Calculated properties

Within DFT-HSE06, the neutral O interstitial in monoclinic KMgAgS2 (space group No. 13) (calculated in a cell of 40 atoms) is found to have a largest displacement of a host atom of 0.657 Å.
Within SevenNet-0 (machine-learned potential), orthorhombic SrCaAuAl (space group No. 38) is found to have a G_Hill of 10.34 GPa, a Hill-averaged Young's modulus of 27.30 GPa, a Poisson's ratio (Hill) of 0.320, a polycrystalline P-wave velocity of 2.816 km s⁻¹, a speed of sound (shear waves, polycrystal) of 1.449 km s⁻¹ and an elastic Debye temperature θ_D of 156.1 K.
tetragonal Mg4IrCu (space group No. 97) was studied in BLYP, where its near-Fermi-level density of states (DOS, window half-width ≈ 0.4 eV) equals 0.273 states/eV per atom.
N-site P (site 2 of 8) in trigonal W2Mo5CrN8 (space group No. 156) (3.12% P substitution) was studied in DFT-PBEsol, where its near-Fermi-level density of states (DOS, window half-width ≈ 0.4 eV) equals 0.462 states/eV per atom.